Simulation summary

We ran r²SCAN+rVV10 on orthorhombic PdBa4Te5(0 0 1) surface (space group Immm) and found that its surface energy is 0.35 J/m².
When tetragonal Sn2Hf4NaSi(1 1 0) surface (space group I4/mcm) (terminated at a different atomic plane) is calculated with r2SCAN, the surface energy is 1.19 J/m².
When rhombohedral Zn8Cs2O9(0001) surface (space group R-3m) is calculated with r²SCAN+rVV10, the surface energy is 0.43 J/m².
When orthorhombic In9Lu6Cs2(0 0 1) surface (space group Cmmm) (terminated at a different atomic plane) is calculated with PBE, the surface energy is 0.28 J/m².